First-principles data

gaseous Mg(OEt), name: ethoxomagnesium by binary-encounter-Bethe (BEB) theory on Hartree-Fock orbitals with an ωB97M-V threshold (remark: not checked against measurements) → maximum total electron-impact ionization cross section 10.2 Å², incident electron energy at maximum ionization cross section 68 eV
substitutional Cl on the S sublattice next to an adjacent V_S in the same S sublayer of unsupported monolayer 2H-WS2 by r2SCAN+rVV10 → q at EF = E_VBM + Eg/2 0.00 e
(2×1)-reconstructed Si(100) surface with one Si–OH and one Si–H per dimer, all Si–OH on the same side of the row, F atom (in C4F5; bonded to C; F-C 1.32 Å; one of 4 alike) of reacted hexafluorobutadiene (split into C4F5 (on Si) and F (on Si)), coverage = 0.85/nm2 by HSE06 ΔSCF on r2SCAN+rVV10 geometries (remark: not checked against measurements; other products may be lower) → F 1s XPS chemical shift with respect to the F atom of gas-phase C4F6 that is bound to C and lies 1.31 Å from its non-hydrogen neighbour -1.87 eV
β-N4Si3 in P6_3/m, hexagonal, vacancy on the N sublattice, charge state +1, 6h nitrogen position by PBEsol (partly with r2SCAN force constants) + T-matrix (remark: not checked against measurements; the defect's scattering is probably a little low; a weak resonance can come from the cell's size; this method makes the pure crystal's conductivity far too high; a lower structure may have been missed; this charge state may not be the stable one) → resonance frequency for phonon scattering 3.4 THz
aqueous [VOF3(OH)(H2O)]⁻, distorted octahedral, singlet by ωB97M-V/SMD//B3LYP-D4 with no outer waters → V–F Wiberg bond index (min) 0.57, maximum V–F Wiberg bond index 0.58, Wiberg bond index (WBI) of the V–oxo bond 2.04, WBI of the V–O(hydroxide) bond 0.89, WBI(V–OH₂) 0.09
W in Im-3m, cubic, boron atoms inserted at random interstitial positions, 3.0 defects per 100 lattice sites by DFT (PBEsol) → RMS atomic displacement from lattice sites 0.11 Å, largest principal strain against the perfect crystal at equal volume (in any cell, uncertain by up to 2 points) 0.6 %, average interstitial–W coordination number 6
amorphous HfO2 with 6.7 OH per nm², reaction [C4H9S]* + HfI4 → I* + [C4H9S]HfI3 at a full inhibitor layer of butanethiol (bound by BuSH + OH* → C4H9S* + H2O; 3.3 per nm²), 1.19 nm² cell, gas at 10 Pa by transition-state theory on HSE06-D3(BJ)//r2SCAN+rVV10 (remark: not checked against measurements; from a constrained structure, not a true saddle; one patch of a glass that a learned potential made; with estimated vibrations) → Arrhenius activation energy referenced to the adsorbed state at 250 °C 0.75 eV, log10[k(250 °C)/s⁻¹] for the adsorbed precursor state reacting 5.9, log10 of the reactive sticking coefficient at 250 °C 0.0
rutile O2Sn, tin-site rhenium by r2SCAN with HSE06 band edges (remark: spin-orbit coupling matters here, and is left out; less sure for a partly filled d or f shell; the host's gap may be too narrow) → charge-state transition level (3+/2+) referenced to the VBM 0.47 eV, charge-state transition level (3+/2+) under the CBM 2.38 eV, charge-state transition level (2+/+) referenced to the VBM 1.87 eV, charge-state transition level (2+/+) under the CBM 0.98 eV, charge-state transition level (+/0) referenced to the VBM 2.64 eV, charge-state transition level (+/0) under the CBM 0.21 eV
wurtzite-type Al0.75Sc0.25N containing O at 6.25% of anion sites and charge-balancing cation vacancies at 2.08% of cation sites, (0001) film, +2% biaxial strain, one Al35Sc12N45O3 SQS by r2SCAN+rVV10 (remark: not checked against measurements) → static dielectric tensor component ε11 = ε22 at constant strain (3 ∥ c) 9.17, clamped static relative permittivity along the c axis 12.48
gaseous MnCl, name: manganese monochloride by CCSD(T)//ωB97X-D3(BJ) (remark: not checked against measurements) → ionisation energy (vertical) 8.03 eV, adiabatic ionization energy 7.89 eV, vertical electron affinity (VEA) 1.35 eV, adiabatic electron affinity (AEA) 1.41 eV, VDE (anion) 1.52 eV
gas-phase reaction SiCl(CH3)3 + Si(NH2)4 → Si(CH3)3(NHSi(NH2)3) + HCl, second reactant: a molecular model of an amino group; surface modeled: silicon nitride by ωB97M-V//ωB97X-D3(BJ) (remark: not checked against measurements) → enthalpy change at 298 K from the separated reactants to the singlet activated complex of step 1 of 2 71.3 kJ mol⁻¹
bilayer of a-HfO2 on top of a-SiO2, Si atom (bonded to 4 O at 1.57 to 1.65 Å; 3.3 Å from the defect's centre; 0.8 Å into the amorphous SiO2 from the interface) at interstitial H (charge -1; 0.5 Å into the amorphous SiO2 from the interface) in a stack by HSE06 ΔSCF (remark: atoms' shifts narrowly missed their lab check; one small model of the interface; includes a wider rearrangement of the stack; the frozen core made Si's shifts 12% too large in test molecules) → defect-induced shift in the Si 2p binding energy of the same atom 0.27 eV
Ge, substitutional niobium atom by r2SCAN with HSE06 band edges (remark: an unsure finite-size correction; spin-orbit coupling matters here, and is left out; less sure for a partly filled d or f shell; a charge may not be stable; this method missed its lab check) → charge-state transition level (0/-) referenced to the VBM 0.50 eV, charge-state transition level (0/-) under the CBM 0.26 eV, charge-state transition level (-/2-) referenced to the VBM 0.65 eV, charge-state transition level (-/2-) under the CBM 0.11 eV
clean (111) surface of copper, Al atom (bonded to 3 F, and to Cu of the surface) of intact adsorbed AlF3, coverage = 1.14/nm2 by r2SCAN ΔSCF on r2SCAN+rVV10 geometries (remark: its lab check passed, but had no case like this; its calibration, in a metal, may not carry over) → binding energy of the Al 2p3/2 photoemission line (zero at the Fermi level, calibrated using one measured line) 73.44 eV
second transition state in the aqueous cleavage of the Ge-O bond of GeF3-OSiH3 (a cluster model of SiGe's oxide) by HF, 3 further explicit waters, etchant at 1 mol/L, associative path; at this point: Ge-F forms and H transfer by ωB97M-V/SMD//B3LYP-D4 → WBI of the Ge–O bond to the leaving group 0.74, partial charge on the central Ge from IAO population analysis 1.90 e, net atomic charge of the leaving O from IAO population analysis -0.97 e
am-InGaZnO4, O atom (bonded to 1 In, 1 Ga and 1 Zn; 1.73 Å from the defect) at interstitial H (charge -1; as a hydroxyl; nearest metals Zn at 2.3 Å, Ga at 2.3 Å, In at 2.6 Å, Ga at 2.7 Å and Ga at 3.2 Å) by HSE06 on r2SCAN geometries (remark: such values missed their lab check; a learned potential made the glass; it may ionize in a larger cell; metals trap two of the electrons, and in HSE06 such forms are almost never as stable as charge +1; includes a lasting rearrangement of the glass; the sign means little, as η is near 1) → electric quadrupole coupling constant C_Q of the O-17 nucleus -4.42 MHz
amorphous SiO2 with 4.1 OH per nm², reaction O-H* + AsH3 → O-AsH2* + H2, 1.45 nm² cell by HSE06-D3(BJ)//r2SCAN+rVV10 (remark: not checked against measurements; one patch of a glass that a learned potential made; the slab has a lower form) → reaction energy from the separated reactants to the adsorbed products 0.20 eV, reaction energy to the fully separated products, referenced to the separated reactants 0.31 eV, product desorption energy 0.11 eV
loss of F⁻ from MoF3 on gas-phase electron attachment to leave neutral MoF2 by B2GP-PLYP-D3(BJ)//ωB97X-D3(BJ) (remark: not checked against measurements) → 0 K thermochemical threshold energy 2.07 eV
Ir in Fm-3m, cubic, interstitial nitrogen (N_i) diffusion by r2SCAN + harmonic transition-state theory (remark: this method missed its lab check on diffusivities) → common logarithm of the diffusion constant in m² s⁻¹ at 100 °C -36.6, common logarithm of the diffusion constant in m² s⁻¹ at 400 °C -23.1, common logarithm of the diffusion constant in m² s⁻¹ at 800 °C -16.7, Arrhenius activation energy Ea of diffusion at 400 °C 2.26 eV, base-10 logarithm of the Arrhenius prefactor for diffusion in m²/s at 400 °C -6.1
clean (110) surface of GaAs, reaction In (adatom) + Ga (top layer) → In (top layer) + Ga (adatom) (an adatom's exchange into the top layer), surface supercell of 1.35 nm² by HSE06-D3(BJ)//r2SCAN+rVV10 (remark: not checked against measurements) → activation energy 1.55 eV, reverse reaction barrier 1.08 eV
AlMe3 adsorbed on Ru(0001), with a full layer of H in fcc hollows, coverage 0.99 per nm², intact by rev-vdW-DF2 (remark: not checked against measurements; counts from the monomer, though the vapour can be largely dimers) → ΔE_ads (negative means binding) -0.50 eV
HfO2 (polar orthorhombic, Pca2_1) co-doped with Gd on 6.25% and Ce on 3.12% of cation sites, with charge-compensating vacancies on 1.56% of the O sublattice, 0 GPa, Hf29Gd2CeO63 quasirandom supercell, single configuration, single domain, 1-axis on the long axis, 3-axis on the polarization vector as defined from cubic fluorite by DFT (r2SCAN) (remark: not checked against measurements) → piezoelectric modulus e33 -1.25 C/m2, piezoelectric modulus e31 -1.59 C/m2, piezoelectric modulus e32 -1.43 C/m2, piezoelectric modulus e15 -0.22 C/m2, piezoelectric modulus e24 0.60 C/m2
gas-phase dissociative electron attachment e⁻ + GaF3(OMe2) → GaF3⁻ + Me2O by PBE0-D3(BJ)//ωB97X-D3(BJ) (remark: not checked against measurements) → 0 K thermochemical threshold energy -0.65 eV
polar orthorhombic (Pca21) ZrO2 with Si on 3.12% of the cation sites and uncompensated vacancies on 1.56% of the O sites, stress-free, one quasi-random Zr31SiO63 cell, uniform polarization reversal with the polar and spacer layers swapping roles by DFT (PBEsol) (remark: not checked against measurements) → ferroelectric switching barrier 41.1 meV per formula unit, relative energy of the reversed state (initial state = 0, dopants not redistributed) 26.6 meV per formula unit, ½ΔP on switching, c-axis component 50.0 μC/cm2
HfO4Zr in Pc, monoclinic, zirconium vacancy, polar orthorhombic phase, Hf and Zr in alternate (001) planes, charge -1, spin 1/2, about C1 symmetry, nucleus: Hf with 7 O at 2.05 to 2.32 Å, 4.18 Å from the atom with the most spin by PBEsol on HSE06 geometries (remark: the state is in doubt) → ∫(ρ↑ − ρ↓) dV over the atom's Voronoi cell 0.000 electrons
the reaction SiH2CH3* → SiHCH3* + H* on Si-terminated IrSi(011) (axes b < a < c) by RPBE//rev-vdW-DF2 (remark: not checked against measurements) → energy change of the surface reaction, each species adsorbed on its own -0.21 eV
amorphous In-Ga-Zn oxide (In:Ga:Zn = 5:1:3), Ga atom (with a share of the trapped electrons; neighbours O at 1.84, 1.91 and 1.92 Å; nearest metal In at 2.84 Å; 1.83 Å from the defect) at an O vacancy (charge 0; the missing O was bonded to 2 In, 1 Ga and 1 Zn; nearest metals Ga at 1.8 Å, In at 2.1 Å, In at 2.1 Å, Zn at 2.5 Å and Ga at 3.5 Å) by LAK ΔSCF on r2SCAN geometries (remark: not checked against measurements; a learned potential made the glass) → Ga 2p BE shift vs. mean Ga BE of the defect-free film -0.38 eV
lone cobalt atom on a free-standing one-layer 1T-ZrS2 membrane with one missing S atom in the top face, at the site where it settles coming from above, 47 atoms per repeat unit of the sheet by HSE06+rVV10 on r2SCAN+rVV10 geometries (remark: the spin state depends on the k-mesh) → E_HOMO vs. vacuum level on the side with the atom -5.19 eV, E_LUMO − E_vac (atom side) -4.91 eV
Hf(HI)(NH)I3 adsorbed on the Hf/N-terminated HfN(100) surface by r2SCAN+rVV10//rev-vdW-DF2 (remark: the same calculation in rev-vdW-DF2 missed its lab check; the program warned about an electronic state; some starts fell apart, so it may be short-lived) → reaction energy to form it from solid hafnium and gaseous HI, NH3 and H2 -10.47 eV
H-covered Si(001)-2×1, with its top layer of Ge, reaction H* + H* → H2(g) (recombinative desorption) at neighbouring atoms of two dimers in one row (Ge-H and Ge-H), surface supercell of 2.36 nm² by transition-state theory on RPBE//r2SCAN+rVV10 (remark: r2SCAN+rVV10 missed its lab check on barriers) → log10 k (k in s⁻¹) at 400 °C 3.9, log10 k (k in s⁻¹) at 600 °C 6.3, log10 k (k in s⁻¹) at 800 °C 7.9, log10 k (k in s⁻¹) at 1000 °C 8.9
a-InGaO (In:Ga = 1:5), Ga atom (bonded to 5 O at 1.88 to 2.18 Å), defect-free, melt-quenched sample 2 by LAK on r2SCAN geometries (remark: such values missed their lab check; a learned potential made the glass) → ⁷¹Ga NMR quadrupolar coupling parameter C_Q -8.2 MHz
CH3* → CH2* + H* on CH3-precovered Mo(110) (5.3 CH3/nm²), A = 1.12 nm² by optB88-vdW//rev-vdW-DF2 (remark: the same calculation in rev-vdW-DF2 missed its lab check on clean surfaces' barriers) → Ea from the adsorbed reactant 0.57 eV, ΔΔE_TS (covered − clean, each vs. gas phase) 0.50 eV